First-principles data

| Compound | Space group | Functional | Result |
|---|---|---|---|
| AgAuS4 | P2/c | r2SCAN with spin–orbit coupling | valence spin splitting 0.00 meV; valence spin splitting coefficient α 0.00 eV Å; conduction spin splitting 0.00 meV; conduction spin splitting coefficient α 0.00 eV Å |
| orthorhombic C5H6NO3P | No. 33 | r2SCAN with spin–orbit coupling | valence spin splitting 0.00 meV; conduction spin splitting 0.00 meV |